DFT results

With DFT-r2SCAN, we obtain for N replacing O in amorphous Al₂O₃ between ruthenium (0001) electrodes (interface 1, a-Al₂O₃ side, 5.6 Å from the electrode's surface plane, site bonded to 3 Al, 10.5×10¹³ /cm²) (remark: one site in one model; includes a wider rearrangement of the stack; not checked against measurements) a formation energy at the electrode's Fermi level (against N2 molecules and O2 molecules) of 4.87 eV.
Calculations on interstitial N in a stack of monoclinic HfO2(010) between Mo(110) electrodes with 5.6 more O per nm² (monoclinic HfO₂ side of interface 2, 10.3 Å from the outer electrode plane, sheet density 9.4×10¹³ cm⁻²) with LAK (remark: one site in one model; only one void was searched; not checked against measurements) yield a formation energy at the electrode's Fermi level (against N2 molecules) of 3.55 eV.